| Compound | System | Method | Remark | Isotropic ⁶⁹Ga hyperfine coupling [MHz] | Principal ⁶⁹Ga hyperfine value (smallest in size) [MHz] | Principal ⁶⁹Ga hyperfine value (middle in size) [MHz] | Principal ⁶⁹Ga hyperfine value (largest in size) [MHz] |
|---|---|---|---|---|---|---|---|
| amorphous Ga2O3 | Ga atom (neighbours O at 1.86, 1.89 and 1.92 Å; nearest metal Ga at 2.82 Å; 3.09 Å from the defect) with the most spin in its sphere at an O vacancy holding one H (charge 0; as H on metal; the missing O was bonded to 3 Ga; nearest metals Ga at 1.8 Å, Ga at 2.3 Å, Ga at 2.8 Å, Ga at 3.1 Å and Ga at 3.6 Å) | r2SCAN meta-GGA | not checked against measurements; a learned potential made the glass; this method's Ga and In couplings were 30 to 70% too small in two measured radicals; the isotropic part lacks core polarization; this form is never the stable one in HSE06 | 3753 | 3680 | 3683 | 3897 |
| a-GaZnO (Ga:Zn = 5:1) | Ga atom (neighbours O at 1.85, 1.89, 1.92, 1.93 and 2.14 Å; nearest metal Ga at 2.90 Å; 6.91 Å from the defect) at an O vacancy holding one H (charge 0; as H on metal; the missing O was bonded to 2 Ga and 1 Zn; nearest metals Ga at 1.6 Å, Zn at 2.1 Å, Ga at 2.8 Å, Ga at 3.1 Å and Ga at 3.2 Å) | HSE06 on r2SCAN geometries | not checked against measurements; a learned potential made the glass; this method's Ga and In couplings were 30 to 70% too small in two measured radicals; the isotropic part lacks core polarization; this form is never the stable one in HSE06 | 93.0 | 90.0 | 91.0 | 99.0 |